Computed values

Calculations on the reaction Ni(EtCp)* → Ni(cyclo[C(CHCH3)CHCHCHCH])* + H* on Ni-terminated δ-Ni2Si(100) (axes b < a < c) with rev-vdW-DF2 (remark: this method puts whole depositions too far uphill) yield an energy change of the surface reaction, each species adsorbed on its own of -0.26 eV.
With r2SCAN+rVV10, we obtain for an O vacancy near the interface of amorphous HfO2 on amorphous SiO2 (model 2) (1.2 Å into the amorphous SiO2 from interface 1, total charge 0, reaction: Si-Si + a free H atom → Si• + H-Si, or a bridge of H) (remark: one path at one site in one model; not checked against measurements) an energy of the initial state relative to the neutral site alone and a free H atom of -0.16 eV, an energy of the transition state relative to the neutral site alone and a free H atom of -0.11 eV and an energy of the final state relative to the neutral site alone and a free H atom of -0.82 eV.
With rev-vdW-DF2, we obtain for WOCl4 over Ir(111) partly covered by a (2×2) O adlayer of one-quarter monolayer in fcc threefold hollows (molecular adsorption, coverage 0.98 nm⁻²) (remark: partly dissociated, with a bond stretched by over 18%; at best metastable, as a reacted form is lower in r2SCAN+rVV10; a bond of the surface opens) a shortest W-O bond length between adsorbate and surface of 1.81 angstrom.
With r2SCAN+rVV10 + spin-orbit coupling, we obtain for a V_S+V_S pair on adjacent sites of one surface sublayer in unsupported monolayer 1T-PtS2 (remark: such values missed their lab check) a (+/0) charge transition level above the VBM of 0.27 eV, a (+/0) charge transition level below the CBM of 1.75 eV, a charge-state transition energy E(+1/0) on the absolute vacuum scale of -6.33 eV, a (0/−) charge transition level above the VBM of 1.78 eV, a (0/−) charge transition level below the CBM of 0.23 eV and a charge-state transition energy E(0/-1) on the absolute vacuum scale of -4.82 eV.
With PBEsol on HSE06 geometries, we obtain for an Y dopant on a Ti site in anatase O2Ti [I41/amd] (charge +1, spin 1, about D2d symmetry, nucleus: Ti with 6 O at 1.83 to 2.14 Å, 2.14 Å from the atom with the most spin, mean of 4 alike) (remark: a lower, rearranged state exists) a ⁴⁷Ti isotropic hyperfine coupling constant of 1.12 MHz, an A_dip(⁴⁷Ti) (A∥ = A_iso + 2A_dip) of -0.06 MHz, a nuclear quadrupole coupling constant CQ of ⁴⁷Ti of 25.3 MHz and a site spin magnetisation (Voronoi-cell integration) of -0.019 electrons.
With scalar-relativistic ωB97M-V, we obtain for the B + Te system (two neutral atoms in free space) (lowest state found, impact parameter b = 0, vs. Ecm) (remark: not checked against measurements) a turning-point distance for a collision energy of 1000 eV of 0.4067 angstrom and a turning-point distance for a collision energy of 3000 eV of 0.2561 angstrom.
Calculations on Co2(CO)8 adsorbed on α-cristobalite SiO2(101) with 4.9 × 10¹⁴ single silanols per cm² (molecular adsorption, coverage 0.61 nm⁻²) with r2SCAN+rVV10 (remark: this method missed its lab check) yield an adsorption energy E_ads (negative = exothermic) of -0.69 eV.
With rev-vdW-DF2//r2SCAN+rVV10, we obtain for (dimethylamino)trimethylsilane adsorbed on amorphous MoO3 with 4.1 × 10¹⁴ OH/cm² (model of Mo native oxide) (A = 1.46 nm² per cell) (remark: not checked against measurements; a lower, reacted state exists; an electron probably moves on adsorption; one patch of a glass that a learned potential made; the adsorbed molecule is an ion) a molecular adsorption energy (negative if bound) of -0.82 eV.
With r2SCAN+rVV10//rev-vdW-DF2, we obtain for the reaction SiCH3* → CH3* + Si* on Si-terminated IrSi(011) (axes b < a < c) (remark: the same calculation in rev-vdW-DF2 missed its lab check) a forward barrier Ea,fwd, referenced to the adsorbed reactant of 1.31 eV.
With transition-state theory on r2SCAN-D4//PBE0-D3(BJ), we obtain for the gas-phase reaction Sn(hmds)2 + NH3 → Sn(NH2)(hmds) + SiMe3(NHSiMe3) (hmds: bis(trimethylsilyl)amido) (remark: not checked against measurements; the saddle lies below the separated products; the barrier from the reactants' complex may be much higher) a log10(k′/s⁻¹), with k′ the pseudo-first-order rate constant at 100 Pa co-reactant and 200 °C of 2.2, a log10(k′/s⁻¹), with k′ the pseudo-first-order rate constant at 100 Pa co-reactant and 300 °C of 2.2 and a log10(k′/s⁻¹), with k′ the pseudo-first-order rate constant at 100 Pa co-reactant and 400 °C of 2.2.
Calculations on the reaction Ru(tmm)* → Ru* + tmm* on Ru(10-15) (tmm: trimethylenemethane) with rev-vdW-DF2 (remark: the saddle is mainly another motion than the bond's breaking) yield a Ru-C separation at the saddle point for the dissociating bond of 2.81 angstrom, a magnitude of the TS imaginary frequency with the slab atoms held fixed of 107 cm⁻¹, a total net Bader charge of the adsorbed species in the TS geometry of -0.48 e and a ZPE correction to Ea,fwd of -0.01 eV.
Calculations on CHC* → CH* + C* on Al-terminated γ-TiAl(110) with optB88-vdW//rev-vdW-DF2 (remark: not checked against measurements) yield an energy change of the surface reaction, each species adsorbed on its own of -0.20 eV.